Computed values

With DFT-r2SCAN, we obtain for a Ga atom (bonded to 4 O; 3.26 Å from the defect) at interstitial H (charge -1; as H on metal; nearest metals Ga at 1.6 Å, Zn at 1.8 Å, Ga at 2.9 Å, Ga at 3.2 Å and Zn at 3.2 Å) in amorphous gallium zinc oxide with an atomic Ga:Zn ratio of 2:1 (remark: not checked against measurements; a learned potential made the glass; usually not the lowest form at this charge; without the cell's charged background, about 0.2 eV higher per unit of positive charge; with the core hole its sign may differ) a ΔE_B(Ga 1s, initial state) with respect to the pristine-film Ga average of -0.08 eV and a ΔE_B(Ga 1s, initial state) with respect to the same site in the defect-free cell of -0.20 eV. Calculations on aluminum-site boron adjacent to a nitrogen interstitial in wurtzite aluminum nitride (charge +3, Cs symmetry, local vibrational mode: the highest of 5, shared by the defect's N and B) with HSE06 at r2SCAN's lattice (remark: the structure may be metastable in r2SCAN) yield a harmonic wavenumber of 1463 1/cm. With r2SCAN + one-dimensional multiphonon theory with HSE06 coupling, we obtain for zinc-site lead in zinc-blende ZnS (spin-polarized, total moment 0 μB at charge state +2 and 1 μB at charge state +1) (remark: other routes probably dominate; such values missed their lab check badly, and real capture can be far faster) a hole trapping cross-section at 300 K, direct multiphonon mechanism, trap charge +1 before capture of 1.1e-22 cm². Calculations on an O atom (bonded to 2 Ga and 1 Zn; 3.72 Å from the defect) at an O vacancy holding one H (charge +1; as H on metal; the missing O was bonded to 1 In, 1 Ga and 1 Zn; nearest metals Ga at 1.8 Å, Zn at 2.3 Å, In at 2.6 Å, Ga at 3.2 Å and Zn at 3.3 Å) in amorphous In-Ga-Zn oxide (In:Ga:Zn = 1:2:1) with HSE06 on r2SCAN geometries (remark: such values missed their lab check; a learned potential made the glass) yield an oxygen-17 quadrupolar coupling C_Q of 5.70 MHz.